DFT results

Formula	Space group	Theory	Refractive index at long wavelengths	Electronic permittivity	Refractive index at 589 nm	Birefringence at long wavelengths	Birefringence at 589 nm	Abbe number
platinum titanium fluoride PtTiF6	No. 12	r²SCAN+rVV10 shifted to the HSE06 gap	1.80	3.23	1.86	0.147	0.163	16
C10H8Cl2CoN2	P-1	r²SCAN+rVV10 shifted to the HSE06 gap	1.83	3.36	1.89	0.379	0.425	20